crystal  symmetry  case  theory  result
diamond cubic elemental silicon  Fd-3m  B substitutional adjacent to an O interstitial defect (B_Si–O_i), charge -1, C1 but nearly Cs symmetry, atom: the defect's B, with 4 Si as neighbours  DFT-r2SCAN  single-atom (Einstein) wavenumber (stiffest axis, with all other atoms held) 627 cm-1; single-atom (Einstein) wavenumber (middle axis, with all other atoms held) 593 cm-1; single-atom (Einstein) wavenumber (softest axis, with all other atoms held) 549 cm-1
beta-trisilicon tetranitride  -  substitutional Hf impurity at the Si site adjacent to a substitutional P impurity at the Si site (HfSi–PSi), charge +1, C1 but nearly Cs symmetry, atom: the defect's P, with 4 N as neighbours  PBEsol at r2SCAN's lattice  single-atom (Einstein) wavenumber (stiffest axis, with all other atoms held) 660 cm-1
m-hafnium(IV) oxide  -  substitutional Mg impurity at the Hf site adjacent to a substitutional N impurity at the O site (MgHf–NO), charge 0, at a 3-fold site of O, C1 symmetry, atom: the defect's N, with 1 O, 2 Hf and 1 Mg as neighbours  DFT-r2SCAN  single-atom (Einstein) wavenumber (stiffest axis, with all other atoms held) 792 cm-1; single-atom (Einstein) wavenumber (middle axis, with all other atoms held) 582 cm-1; single-atom (Einstein) wavenumber (softest axis, with all other atoms held) 391 cm-1
low quartz (silicon(IV) oxide)  -  substitutional C impurity at the O site adjacent to a F interstitial defect (C_O–F_i), charge -1, C1 symmetry, atom: the defect's F, with 1 C, 5 O and 4 Si as neighbours  DFT-r2SCAN  single-atom (Einstein) wavenumber (stiffest axis, with all other atoms held) 645 cm-1; single-atom (Einstein) wavenumber (middle axis, with all other atoms held) 240 cm-1; single-atom (Einstein) wavenumber (softest axis, with all other atoms held) 185 cm-1
4H-carborundum  -  substitutional F impurity at the C site (FC), 4H polytype, charge -1, Cs symmetry, atom: the defect's F, with 1 Si as neighbours  PBEsol at r2SCAN's lattice  single-atom (Einstein) wavenumber (stiffest axis, with all other atoms held) 541 cm-1
wurtzite gallium mononitride  P63mc  substitutional Ge impurity at the Ga site adjacent to a substitutional O impurity at the N site (GeGa–ON), charge 0, Cs symmetry, atom: the defect's O, with 3 Ga as neighbours  DFT-r2SCAN  single-atom (Einstein) wavenumber (stiffest axis, with all other atoms held) 596 cm-1; single-atom (Einstein) wavenumber (middle axis, with all other atoms held) 589 cm-1; single-atom (Einstein) wavenumber (softest axis, with all other atoms held) 328 cm-1
α-aluminum(III) oxide  -  substitutional C impurity at the Al site (CAl), charge 0, C3 symmetry, atom: the defect's C, with 3 O as neighbours  DFT-r2SCAN  single-atom (Einstein) wavenumber (stiffest axis, with all other atoms held) 934 cm-1; single-atom (Einstein) wavenumber (middle axis, with all other atoms held) 932 cm-1; single-atom (Einstein) wavenumber (softest axis, with all other atoms held) 581 cm-1